crystal; system; functional; remark; result
amorphous In-Ga-Zn oxide (In:Ga:Zn = 1:4:1); "O atom (bonded to 1 In and 2 Ga; 1.81 Å from the defect) at interstitial H (charge -1; as a hydroxyl; nearest metals Ga at 2.5 Å, Ga at 2.5 Å, Ga at 2.7 Å, Ga at 2.9 Å and Zn at 2.9 Å)"; LAK on r2SCAN geometries; "such values missed their lab check; a learned potential made the glass; metals trap two of the electrons, and in HSE06 such forms are almost never as stable as charge +1; includes a lasting rearrangement of the glass"; electric quadrupole coupling constant C_Q of the O-17 nucleus 3.97 MHz
a-InGaZnO (In:Ga:Zn = 2:1:3); "O atom (bonded to 1 In, 1 Ga and 2 Zn; 3.23 Å from the defect) at an O vacancy (charge 0; the missing O was bonded to 3 In and 1 Zn; nearest metals In at 1.9 Å, Zn at 2.3 Å, In at 2.4 Å, In at 2.5 Å and Zn at 2.8 Å)"; HSE06 on r2SCAN geometries; "such values missed their lab check; a learned potential made the glass; it may ionize in a larger cell; the sign means little, as η is near 1"; electric quadrupole coupling constant C_Q of the O-17 nucleus 2.94 MHz
amorphous In-Ga-Zn oxide (In:Ga:Zn = 1:3:6); "O atom (neighbours Ga at 1.84 Å (which has 4 O), Zn at 1.84 Å (3 O), Ga at 1.87 Å (4 O); 3.2 Å from the defect) at an O vacancy (charge +2; the missing O was bonded to 2 Ga and 1 Zn; nearest metals Ga at 1.8 Å, Zn at 1.9 Å, Ga at 2.7 Å, In at 3.1 Å and Zn at 3.1 Å)"; LAK on r2SCAN geometries; "such values missed their lab check; a learned potential made the glass"; "electric quadrupole coupling constant C_Q of the O-17 nucleus 5.20 MHz; asymmetry parameter of the nuclear quadrupole interaction 0.56"
Ga2O3 (amorphous); "O atom (bonded to 3 Ga; 3.63 Å from the defect) at an O vacancy with one H 2.5 Å away (charge -1; as H on metal; the missing O was bonded to 3 Ga; the metals nearest to the vacant site are Ga at 1.1 Å, Ga at 1.6 Å, Ga at 2.5 Å, Ga at 3.1 Å and Ga at 3.4 Å)"; HSE06 on r2SCAN geometries; "such values missed their lab check; a learned potential made the glass; metals trap two of the electrons"; electric quadrupole coupling constant C_Q of the O-17 nucleus 4.35 MHz
a-GaZnO (Ga:Zn = 5:1); O atom (bonded to 3 Ga at 1.85 to 1.96 Å), undefected host, quenched structure no. 4; r2SCAN; "such values missed their lab check; a learned potential made the glass"; "electric quadrupole coupling constant C_Q of the O-17 nucleus 5.11 MHz; asymmetry parameter of the nuclear quadrupole interaction 0.41"
a-InGaZnO (In:Ga:Zn = 2:3:1); "O atom (bonded to 1 In and 2 Ga; 2.86 Å from the defect) at an O vacancy with one H 3.4 Å away (charge -1; as H on metal; the missing O was bonded to 2 In, 1 Ga and 1 Zn; the metals nearest to the vacant site are In at 1.5 Å, In at 1.8 Å, In at 2.6 Å, In at 2.8 Å and Ga at 3.4 Å)"; r2SCAN; "such values missed their lab check; a learned potential made the glass; metals trap two of the electrons, and in HSE06 such forms are almost never as stable as charge +1"; "electric quadrupole coupling constant C_Q of the O-17 nucleus 4.60 MHz; asymmetry parameter of the nuclear quadrupole interaction 0.37"
amorphous Ga-Zn oxide (Ga:Zn = 1:5); O atom (bonded to 4 Zn at 1.93 to 2.04 Å), defect-free, quenched sample 7; r2SCAN; "such values missed their lab check; a learned potential made the glass"; "electric quadrupole coupling constant C_Q of the O-17 nucleus 2.47 MHz; asymmetry parameter of the nuclear quadrupole interaction 0.77"
a-InZnO (In:Zn = 1:5); "O atom (bonded to 2 In and 1 Zn; to 2 In and 2 Zn without the defect; 2.91 Å from the defect) at an O vacancy holding two H (charge +2; as one H on metal and a hydroxyl; the missing O was bonded to 4 Zn; nearest metals Zn at 1.7 Å, Zn at 2.0 Å, Zn at 2.2 Å, Zn at 2.6 Å and In at 3.1 Å)"; r2SCAN; "such values missed their lab check; a learned potential made the glass; includes a lasting rearrangement of the glass"; "electric quadrupole coupling constant C_Q of the O-17 nucleus 2.67 MHz; asymmetry parameter of the nuclear quadrupole interaction 0.58"